Calculated properties

Within PET-OMat-S (machine-learned potential), AgCuZnAl [P4mm, tetragonal] (remark: doubtful: it relaxed to a cell whose proportions differ from the given one's by over 8%) is found to have an enthalpy of formation of -0.10 eV atom⁻¹.